According to vdW-DF, the I_Te defect in AgInTe2 (space group I-42d) (1 in every 16 substituted) (remark: doubtful: it includes the strain energy of another functional's geometry) has an energy of substitution of -0.20 eV.
At the DFT (PBEsol) level, the Ru_Fe defect in eldfellite (NaFeS2O8) (1 in every 4 substituted) (remark: not the ground state) shows an energy of substitution of 1.47 eV.